First-principles data

Task: estimate the r2SCAN + Landauer transport result for the Cl-on-Ni substitutional defect at a CsCl-type NiAl Σ5 (210)[001] symmetric tilt CSL boundary (segregant areal density 1.36 nm^-2) (remark: this method missed its lab check on pure metals' clean boundaries; may not be converged).
Answer: specific resistance added to the clean boundary's 0.116 fΩ m², specific resistance 0.933 fΩ m², mean electron reflection probability 48.7 % and Landauer conductance per area 0.5221 ×10¹⁵ S/m²

Q: What does r2SCAN + Landauer transport give for Cu at the symmetric tilt GB in hcp Ru with boundary plane (112̄1) and tilt axis [11̄00] (solute in place of Ru, solute density per area 2.39 nm⁻²) (remark: this method missed its lab check on pure metals' clean boundaries; may not be converged)?
A: The specific resistance added to the clean boundary's is 0.089 fΩ m², the specific resistance is 0.485 fΩ m², the mean electron reflection probability is 43.2 % and the Landauer conductance per area is 0.8908 ×10¹⁵ S/m².